DFT (r2SCAN) predicts that Te-site-doped CdTe (F-43m) with 2.3×10²⁰ As atoms per cm³ (1.56% of that sublattice) (periodically repeated neutral impurity, at the pure host's r2SCAN+rVV10 lattice constants, SOC not included) (remark: not checked against measurements) has a Fermi level below the valence band edge of 0.075 eV and a Fermi level below the conduction band edge of 1.240 eV. transition-state theory on PBEsol with r²SCAN+rVV10's prefactor gives a Sb adatom on Nb(110) (remark: the same calculation in r2SCAN+rVV10 missed its lab check on barriers) a rate per path of hopping in the easiest direction (25 °C) of 220000 s⁻¹, a rate per path of hopping in the easiest direction (100 °C) of 5.3e+06 s⁻¹, a rate per path of hopping in the easiest direction (250 °C) of 2e+08 s⁻¹ and a rate per path of hopping in the easiest direction (400 °C) of 1.5e+09 s⁻¹. HSE06 on r²SCAN geometries predicts that an O atom (bonded to 1 In and 3 Zn; 2.56 Å from the defect) at interstitial H (charge -1; as H on metal; nearest metals Zn at 1.7 Å, Zn at 1.7 Å, Zn at 2.6 Å, In at 2.6 Å and In at 3.3 Å) in a-InZnO (In:Zn = 1:5) (remark: such values missed their lab check; a learned potential made the glass; usually not the lowest form at this charge; the sign means little, as η is near 1) has a quadrupole coupling C_Q of ¹⁷O of -4.05 MHz. B2GP-PLYP-D3(BJ)//ωB97X-D3(BJ) predicts that the gas-phase dissociative ionization e⁻ + Hf(NMe2)(OMe) → Hf(OMe) + NMe2⁺ (rearranged) + 2 e⁻ (remark: not checked against measurements) has a thermochemical threshold energy at 0 K of 9.72 eV. r²SCAN+rVV10 predicts that a parallel-plate capacitor of wurtzite-type Al$_{0.67}$Sc$_{0.33}$N(0001) with both Mo(110) plates grounded (8 cation planes thick, ordered alloy with zigzag chains of the rarer cation, bcc Mo strained to fit the film, single domain, with Y in place of all the outermost cations at its top interface, polarized away from the top interface, planes counted from the interface that the polarization points away from) (remark: not checked against measurements) has an out-of-plane polar cation-anion offset in cation plane 1 of 1.24 Å, an out-of-plane polar cation-anion offset in cation plane 2 of 0.67 Å, an out-of-plane polar cation-anion offset in cation plane 3 of 0.55 Å, an out-of-plane polar cation-anion offset in cation plane 4 of 0.55 Å, an out-of-plane polar cation-anion offset in cation plane 5 of 0.56 Å and an out-of-plane polar cation-anion offset in cation plane 6 of 0.56 Å. LAK on r²SCAN geometries gives a Zn atom (bonded to 4 O; 2.77 Å from the defect) at interstitial H (charge -1; as a hydroxyl; nearest metals Zn at 2.3 Å, Zn at 2.5 Å, Zn at 2.8 Å, Zn at 3.0 Å and Zn at 3.4 Å) in a-GaZnO (Ga:Zn = 1:5) (remark: such values missed their lab check; a learned potential made the glass; metals trap two of the electrons, and in HSE06 such forms are almost never as stable as charge +1; includes a lasting rearrangement of the glass) a quadrupole coupling C_Q of ⁶⁷Zn of 25.1 MHz. PBE0-D3(BJ)//ωB97X-D3(BJ) gives the gas-phase protolysis PtCl2(CO)2 + CH3C(O)OH → Pt(CH3C(O)O)Cl(CO)2 + HCl (remark: the same calculation in ωB97M-V missed its lab check on activation energies) a transition-state enthalpy at 298 K (relative to the separated reactants, singlet path, step 2 of 2) of 13.7 kJ/mol. r²SCAN + one-dimensional multiphonon theory with HSE06 coupling predicts that a Bi dopant on an Al site in rhombohedral AlLaO3 (M_tot = 0 μ_B at q = +2, M_tot = 1 μ_B at q = +1) (remark: one charge is never the lowest (negative U); such values missed their lab check badly, and real capture can be far faster) has a direct multiphonon capture cross-section at 300 K (hole capture at charge +1) of 2.2e-19 cm². hybrid DFT (HSE06) predicts that Mo$_\text{Al}$ in alpha-aluminium oxide (charge +1, spin 1, about C1 symmetry, nucleus: Mo with 6 O at 1.94 to 2.05 Å, part of the defect and with the most spin) has a net spin on the atom (in its Voronoi cell) of 1.577 electrons, a net s spin on the atom (in its PAW sphere) of 0.006 electrons, a net d spin on the atom (in its PAW sphere) of 1.474 electrons and a net f spin on the atom (in its PAW sphere) of 0.002 electrons. ωB97M-V//ωB97X-D3(BJ) gives the gas-phase dissociative electron attachment e⁻ + Sc(NHMe)3 → Sc(NHMe)2 + NHMe⁻ (remark: not checked against measurements) a thermochemical threshold energy at 0 K of 3.62 eV. hybrid DFT (HSE06) predicts that an O vacancy with added S near the interface of orthorhombic Hf$_{0.5}$Zr$_{0.5}$O$_2$(100) on amorphous SiO$_2$ (offset 0.3 Å from interface no. 1 toward the interior of the orthorhombic Hf$_{0.5}$Zr$_{0.5}$O$_2$) (remark: one site in one model) has a net spin moment (charge state +1) of 1 μB, a length of the S atom's shortest bond, to Hf (charge state +1) of 2.493 Å, an intrinsic atomic orbital (IAO) charge of the S atom (charge state +1) of -0.23 e and a largest Hirshfeld spin of one atom, on S (charge state +1) of 0.65 μB. RPBE on r²SCAN geometries gives the recoil ejection of N from the surface of β-Si$_3$N$_4$ (0001) face with 6.0 Si–H/nm² plus 6.0 NH/nm² (N bonded to 3 Si atoms of the slab and 1.01 Å lower than the highest atom, initial velocity along the outward normal, 1.50 nm² supercell, T = 0 K) (remark: not checked against measurements) a frozen-atom removal energy (to take neutral N far away with every atom frozen) of 10.47 eV.